## gaseous CuCl(SMe2), name: chloro(dimethyl sulfide)copper
PBE0-D3(BJ)//ωB97X-D3(BJ) results
remark: not checked against measurements; the double hybrid and the other functionals disagree
VIE: 8.68 eV
adiabatic ionization potential: 8.61 eV
adiabatic electron affinity (rearranged anion): 1.09 eV
anion VDE (rearranged anion structure): 3.24 eV

## AlCl* on Ni(111), 0.85 nm² cell
RPBE//rev-vdW-DF2 results
remark: not checked against measurements
average binding energy per adsorbate at 1.2 per nm², with negative meaning bound: -2.49 eV
average binding energy per adsorbate at 3.5 per nm², with negative meaning bound: -2.44 eV
average binding energy per adsorbate at 4.7 per nm², with negative meaning bound: -2.45 eV
average binding energy per adsorbate at 5.9 per nm², with negative meaning bound: -2.46 eV
average binding energy per adsorbate at 7.1 per nm², with negative meaning bound: -2.42 eV
average binding energy per adsorbate at 8.3 per nm², with negative meaning bound: -2.35 eV

## loss of S⁻ from gaseous WSCl4⁻ to give WCl4
ωB97M-V//ωB97X-D3(BJ) results
remark: not checked against measurements; unsure, as CCSD(T) disagrees
dissociation energy at 0 K: 5.21 eV

## AlCp adsorbed on Al/Ni-terminated NiAl(110)
detailed balance with unit sticking on rev-vdW-DF2 results
remark: this method missed its lab check on binding energies
log10 of the thermal desorption rate constant k_des in s⁻¹ at 200 °C: -7.9
log10 of the thermal desorption rate constant k_des in s⁻¹ at 300 °C: -3.7
log10 of the thermal desorption rate constant k_des in s⁻¹ at 400 °C: -0.9

## solid C4H16B2N2 (SMILES C[N+]1(C)[BH2-][N+](C)(C)[BH2-]1), molecular crystal, space group P-1, 1 formula unit per primitive cell
rev-vdW-DF2 results
density ρ: 0.995 g/cm^3
frequency of the lowest optical mode at the Γ point: 58 cm^-1

## substitutional Cl on the O site in amorphous In-Zn-O (In:Zn = 2:1), at an O site originally bonded to Zn at 1.87 Å, In at 2.04 Å, Zn at 2.05 Å
HISS results
remark: a learned potential made the glass; not checked against measurements; one site in one model
(-1/+1) defect level below the bottom of the conduction band: -0.21 eV

## CH3CH2CHC* on Si-terminated NbSi2(10-12)
r2SCAN+rVV10//rev-vdW-DF2 results
remark: the same calculation in rev-vdW-DF2 missed its lab check
reaction energy of formation from gaseous CH4 and gaseous H2: 3.26 eV

## amorphous-phase Hf2Si2O5N2, reaction Si-N + HF → Si-F + H-N of one molecule with one Si-N bond, at one 1.71 Å bond picked for a low transition state, with the attacked Si bonded to 1 O and 3 N, and the leaving N to 1 Si and 2 Hf at angles of 122° and 130° to the bond, before the molecule comes
r2SCAN+rVV10 results
remark: a learned potential made the glass
q_Bader(attacked Si): 3.12 e
net Bader charge on the departing N: -1.92 e

## Si (Fd-3m), interstitial Mg at the Frank partial of interstitial type, Burgers vector 1/3⟨111⟩, line along ⟨110⟩, fault plane (111), core structure: 5/7 ring, with every atom fourfold, one defect per 15.4 Å of line
r2SCAN results
nearest-neighbor distance of Mg in bulk, q = +2: 2.5 Å
Löwdin charge of Mg in the bulk, charge state +2: 1.61 e

## substitutional Cl at the O site in amorphous Ga2O3, at an O site originally bonded to Ga at 1.81 Å, Ga at 1.89 Å, Ga at 1.90 Å, Fermi level at the conduction band minimum, against ½Cl2 and ½O2
HSE06 (relaxed in HSE06) results
remark: a learned potential made the glass; not checked against measurements; one site in one model; the ion has left its site, so it's more like an interstitial near a neutral vacancy
formation energy at charge -1: 2.79 eV

## beta-Si3N4, Ta interstitial (Ta_i), charge -2, spin 1/2, about C1 symmetry, nucleus: Si with 4 N at 1.80 to 1.95 Å and 1 Ta at 2.46 Å, 2.46 Å from the atom with the most spin
HSE06 results
remark: a lower, rearranged state exists; the isotropic part lacks core polarization
smallest-magnitude principal value of the ²⁹Si hyperfine tensor: 29.3 MHz
²⁹Si hyperfine parameter A2 (principal values ordered by magnitude): 31.8 MHz
²⁹Si principal hyperfine coupling constant of largest magnitude: 34.2 MHz

## the gas-phase ion-pair formation e⁻ + AlH2(vinyl) → AlH2⁺ + C2H3⁻ + e⁻
B2GP-PLYP-D3(BJ)//ωB97X-D3(BJ) results
remark: not checked against measurements
thermochemical threshold Eth(0 K): 10.34 eV

## TiSi2 (Cmcm), C interstitial (C_i)
RPBE + defect scattering theory results
remark: not checked against measurements
direction-averaged residual resistivity per atomic percent in the dilute limit: 22.7 μΩ cm per at.%

## vacuum-separated HfO2 (101) slab containing 5 cation planes and constructed from the tetragonal structure (space group P42/nmc), indexed on a 3.6 × 3.6 × 5.2 Å cell, with 4 H2O taken up on each face per 45 Å² cell
r2SCAN+rVV10 results
remark: not checked against measurements; it may have no barrier to the lower form; some molecules are loosely bound and turn easily; sensitive to the arrangement of H; only metastable
magnitude of the vacuum-level step across the film: 0.24 eV
ionization energy shift with respect to the bare film (referenced to the bulk band edge, average of both faces): -1.31 eV

## OH-terminated amorphous Al2O3 (7.2 OH nm⁻²), HfCl4 adsorbed on a full inhibitor layer of acetic acid (bound by AcOH + OH* → C2H3O2* + H2O; 5.4 per nm²), 1.11 nm² cell
transition-state theory on optB88-vdW//r2SCAN+rVV10 results
remark: not checked against measurements; one patch of a glass that a learned potential made; the reference layer relaxed to a lower form; the slab has a lower form; with estimated vibrations
Arrhenius activation energy Ea,des for desorption of the intact molecule, T = 250 °C: 1.66 eV
base-10 logarithm of the rate constant for desorption of the intact molecule in s⁻¹ at 150 °C: -1.1
base-10 logarithm of the rate constant for desorption of the intact molecule in s⁻¹ at 250 °C: 2.7
base-10 logarithm of the rate constant for desorption of the intact molecule in s⁻¹ at 350 °C: 5.3

## OH-terminated amorphous SiO2 (4.1 OH nm⁻²), reaction O-H* + MoO2Cl2 → O-MoO2Cl* + HCl at a full inhibitor layer of bis(dimethylamino)dimethylsilane (bound by SiMe2(NMe2)2 + H* → SiC4H12N* + C2H7N; 2.1 per nm²), 1.45 nm² cell
r2SCAN+rVV10 results
remark: one patch of a glass that a learned potential made; the slab has a lower form
QTAIM charge of the reacting O atom at the transition state: -1.42 e
QTAIM charge of the reacting H atom at the transition state: 0.49 e
QTAIM charge of the reacting Mo atom at the transition state: 2.57 e
QTAIM charge of the reacting Cl atom at the transition state: -0.55 e